DFT results

HSEsol predicts that SrNiIn₃ (space group Fmm2) has a V/N of 24 Å³ per atom.
rSCAN gives GaAlN2 (space group P3m1) (on the lattice of InAlN2) a reciprocal of the direction-averaged inverse hole effective mass of 0.507 m0.